DFT results

DFT-LDA gives monoclinic BaCaS₂Se₂Sr₂ [P2/m] (remark: doubtful: it includes the strain energy of another functional's geometry) a mixing enthalpy with respect to P2/m BaSr₂CaSe₄ and P2/m BaSr₂CaS₄ of 23.85 meV per atom.